First-principles data

[RPBE on rescaled r2SCAN geometries] Ru (space group P63/mmc), Ti-F pair (Ti on Ru's site and F off-centre on a vacant Ru site), 96-site supercell, 1.98 Å apart, on lattice sites 2.65 Å apart, sharing 2 host neighbours, F beside 2 Ru (remark: the same calculation in r2SCAN missed its lab check on indium's pairs in Cu and Ag; may include binding to the vacancy beside F; the interaction reaches far, so further shells and periodic images may matter): binding energy (positive if they attract) = 0.907 eV
[PBEsol on rescaled r2SCAN geometries] Mo (space group Im3̄m), Cu_Mo–F_Mo pair (with F off-center), 108-site supercell, 3.72 Å apart, on lattice sites 4.46 Å apart, sharing 3 host neighbours, F beside 5 Mo (remark: the same calculation in r2SCAN missed its lab check on indium's pairs in Cu and Ag; may include binding to the vacancy beside F; the interaction reaches far, so further shells and periodic images may matter): binding energy (positive if they attract) = 0.082 eV
[r2SCAN] Rh (space group Fm3̄m), substitutional-interstitial Ti-N pair (Ti on the Rh site), 108-site supercell (remark: not checked against measurements; the interaction reaches far, so further shells and periodic images may matter): binding energy (of the most stable configuration found, positive if they attract) = 0.376 eV
[r2SCAN] NiSi (space group Pnma), pair of off-center substitutional O atoms on Ni sites, MnP type structure, 96-site supercell, 2.80 Å apart, on lattice sites 3.34 Å apart, sharing 1 host neighbour, each O beside 3 Si (remark: not checked against measurements; may include binding to the vacancy beside O): binding energy (positive if they attract) = -0.451 eV